Computed values

Q: What does r²SCAN give for the (101) surface of tetragonal YOF (P4/nmm)?
A: The E_vac − E_VBM is 6.28 eV.

Q: What does r²SCAN+rVV10 give for hexagonal Zr4AlC3 (No. 194)?
A: The bulk modulus B is 166 GPa.

Task: estimate the ensemble Monte Carlo (on r²SCAN's valleys corrected by HSE06) result for tetragonal AgHg2GaS4 (No. 121) (bands: hse06, direction: fastest, kelvin: 300, field: 100, length: 50).
Answer: mean electron velocity over the first 50 nm of travel (E = 100 kV/cm) 3.11 10⁷ cm/s and electron mobility parallel to the electric field (Monte Carlo) 620 cm2/V·s

Task: estimate the Boltzmann equation in PET-MAD, on a structure that the potential relaxed and DFT didn't result for tetragonal BeGa2O4 (No. 122) (temperature: 300).
Answer: average lattice thermal conductivity at 300 K from the Boltzmann transport equation with a machine-learned potential 24.20 W m⁻¹ K⁻¹, maximum directional lattice thermal conductivity κ_lat at T = 300 K (BTE with MLIP force constants) 25.82 W m⁻¹ K⁻¹, lattice thermal conductivity along the least conductive direction at 300 K (BTE, machine-learned potential) 23.39 W m⁻¹ K⁻¹, max-to-min anisotropy ratio of the phonon thermal conductivity at 300 K from BTE calculations with a machine-learned force field 1.10, mean phonon thermal conductivity κph at 300 K for isotopically pure material (Boltzmann transport, machine-learned force field) 24.67 W m⁻¹ K⁻¹ and mean ratio of phonon linewidth to phonon frequency at 300 K from the Boltzmann equation with MLIP force constants 0.62 %